First-principles data

crystal	case	functional	remark	result
HfO2(-111) (monoclinic, hydroxylated, 2.3 terminal OH + 2.3 bridging OH + 2.3 H2O per nm²)	Si atom (bonded to 3 C and Cl) of intact adsorbed SiMe3Cl, coverage 0.76 per nm²	PBEsol ΔSCF on r²SCAN+rVV10 geometries	its lab check passed, but had no case like this	Si 2p3/2 core ionization energy (relative to the vacuum level of the surface with no adsorbate, calibrated using one experimental peak) 106.46 eV
pristine (010) facet of Pnma NiSi (smallest lattice constant b)	surface Si atom (bonded to 4 Ni and Si, and to N of the adsorbate; 0.1 Å above the adsorbate-free surface's top heavy atom; one of 2 alike) beside intact adsorbed Zr(NMe2)4, coverage 0.44 per nm²	RPBE ΔSCF on r²SCAN+rVV10 geometries	its lab check passed, but had no case like this; the thin slab distorts; the surface is metastable, as it has a lower form; partly dissociated, with a bond stretched by over 18%	binding energy of the Si 2p3/2 photoemission line (zero at the Fermi level, calibrated using one measured line) 99.73 eV; Si 2p3/2 CLS relative to the substrate component 0.06 eV
Si0.5Ge0.5(100)(2×1) surface with one hydrogen atom bonded to each end of every dimer	surface Si atom (bonded to 3 Ge, and to Zr of the adsorbate; 0.2 Å above the adsorbate-free surface's top heavy atom) beside the adsorbed product of the step Si-H* + ZrCp(NMe2)3 → Si-Zr(C5H5)(NMe2)2* + HNMe2, coverage 0.82 per nm²	HSE06 ΔSCF on r²SCAN+rVV10 geometries	its lab check passed, but had no case like this; one random arrangement of the alloy; the product may have lower forms	Si 2p3/2 core ionization energy (relative to the vacuum level of the surface with no adsorbate, calibrated using one experimental peak) 103.66 eV; Si 2p3/2 CLS relative to the substrate component -0.34 eV
β-Si3N4(0001) with 6.0 NH2 and 6.0 NH per nm²	Si atom (in C4H12N2Si; bonded to 2 N, and to N of the surface) of the adsorbed product of the step N-SiH(NMe2)2* + H → N-Si(NMe2)2* + H2 (earlier: SiH(NMe2)3 binds at N-H and loses NMe2 as HNMe2), coverage 0.67 per nm²	HSE06 ΔSCF on r²SCAN+rVV10 geometries	its lab check passed, but had no case like this; the product may have lower forms	Si 2p3/2 core ionization energy (relative to the vacuum level of the surface with no adsorbate, calibrated using one experimental peak) 104.85 eV; Si 2p3/2 CLS relative to the substrate component 0.18 eV
bare MgO(100)	Si atom (bonded to 4 O, and to O of the surface) of intact adsorbed Si(OEt)4, coverage 0.71 per nm²	HSE06 ΔSCF on r²SCAN+rVV10 geometries	its lab check passed, but had no case like this	Si 2p3/2 core ionization energy (relative to the vacuum level of the surface with no adsorbate, calibrated using one experimental peak) 107.12 eV
Si(100)-(2×1), with one F on each dimer atom	surface Si atom (bonded to 3 Si, and to F of the adsorbate; 2.8 Å below the adsorbate-free surface's top heavy atom) beside reacted ClF3 (split into Cl (on Si) and 3 × F (on Si)), coverage 0.85 per nm²	PBEsol ΔSCF on r²SCAN+rVV10 geometries	other products may be lower	Si 2p3/2 core ionization energy (relative to the vacuum level of the surface with no adsorbate, calibrated using one experimental peak) 106.57 eV; Si 2p3/2 CLS relative to the substrate component 0.93 eV
bare 4H-SiC(11-20)	surface Si atom (bonded to 3 C, and to O of the adsorbate; level with the adsorbate-free surface's top heavy atom; one of 2 alike) beside reacted acetylacetone (enol) (split into C5H7O2 (on C and Si) and H (on C)), coverage 0.93 per nm²	r²SCAN ΔSCF on r²SCAN+rVV10 geometries	other products may be lower	Si 2p3/2 core ionization energy (relative to the vacuum level of the surface with no adsorbate, calibrated using one experimental peak) 105.44 eV; Si 2p3/2 CLS relative to the substrate component -0.09 eV; Si 2p3/2 initial-state shift vs. the substrate line -0.42 eV; ΔBE_final(Si 2p3/2) vs. substrate peak 0.33 eV
bare CoSi2(111), ending in a Si-Co-Si trilayer	surface Si atom (bonded to 3 Co and 3 Si, and to Cl and Mo of the adsorbate; 0.1 Å below the adsorbate-free surface's top heavy atom) beside intact adsorbed MoOCl4, coverage 0.91 per nm²	PBEsol ΔSCF on r²SCAN+rVV10 geometries	its lab check passed, but had no case like this; partly dissociated, with a bond stretched by over 18%; at best metastable, as a reacted form is lower	binding energy of the Si 2p3/2 photoemission line (zero at the Fermi level, calibrated using one measured line) 99.50 eV; Si 2p3/2 CLS relative to the substrate component -0.08 eV
bare Al(111) slab	Si atom (in Cl5Si2; bonded to 3 Cl and Si) of reacted Si2Cl6 (split into Cl5Si2 (on Al) and Cl (on Al)), coverage 0.91 per nm²	RPBE ΔSCF on r²SCAN+rVV10 geometries	its lab check passed, but had no case like this; other products may be lower; a charge-transfer final state, so the main line may lie higher	binding energy of the Si 2p3/2 photoemission line (zero at the Fermi level, calibrated using one measured line) 102.22 eV
SiO2 (amorphous, dried, strained and exposed Si, free OH: 1.4/nm²)	surface Si atom (bonded to 4 O, and to O of the adsorbate; 1.5 Å below the adsorbate-free surface's top heavy atom) beside intact adsorbed SiPh(OMe)3, coverage 0.69 per nm²	r²SCAN ΔSCF on r²SCAN+rVV10 geometries	its lab check passed, but had no case like this; one small patch, and a learned potential made the glass; the surface is metastable, as it has a lower form; at best metastable, as a reacted form is lower	Si 2p3/2 core ionization energy (relative to the vacuum level of the surface with no adsorbate, calibrated using one experimental peak) 109.43 eV; Si 2p3/2 CLS relative to the substrate component 0.62 eV; Si 2p3/2 initial-state shift vs. the substrate line 0.92 eV; ΔBE_final(Si 2p3/2) vs. substrate peak -0.30 eV